First-principles data

| formula | system | theory | remark | result |
|---|---|---|---|---|
| a perfect crystal of fcc Ir | pulled normal to (113) at 0 K with the lateral lattice held and no shear, in its smallest cell, which allows no slip, tension positive | RPBE | - | normal traction at 18% strain 45.2 GPa; normal traction at 18.75% strain 45.3 GPa; normal traction at 19.5% strain 45.2 GPa; normal traction at 21% strain 45.0 GPa; normal traction at 24% strain 44.1 GPa; normal traction at 27% strain 42.9 GPa |
| a perfect crystal of fcc Cu | pulled normal to (310) at 0 K with the lateral lattice held and no shear, in its smallest cell, which allows no slip, tension positive | PBEsol | - | normal traction at 18% strain 21.7 GPa; normal traction at 21% strain 23.0 GPa; normal traction at 24% strain 24.0 GPa; normal traction at 27% strain 24.6 GPa; normal traction at 30% strain 24.8 GPa; normal traction at 33% strain 24.9 GPa |
| Si substituting for Mo at the Σ9 (114)[1-10] symmetric tilt grain boundary in bcc Mo | 0.21 nm² of GB area per Si atom, stretched perpendicular to the GB plane at 0 K, in-plane lattice parameters fixed, bicrystal of 36 sites, 4.5 Å minimum width, GBs 14 Å apart, strain measured from the undoped bicrystal length, tension taken as positive | PBEsol | - | normal traction at 0% strain 7.2 GPa; normal traction at 3% strain 15.8 GPa; normal traction at 6% strain 21.9 GPa; normal traction at 9% strain 26.3 GPa; normal traction at 12% strain 27.4 GPa |
| interstitial P at the Σ7 (321)[-111] symmetric tilt grain boundary in bcc W | 0.38 nm² of GB area per P atom, stretched perpendicular to the GB plane at 0 K, in-plane lattice parameters fixed, bicrystal of 60 sites, 5.5 Å minimum width, GBs 13 Å apart, strain measured from the undoped bicrystal length, tension taken as positive | r²SCAN | not fully relaxed | normal traction at 15% strain 20.1 GPa |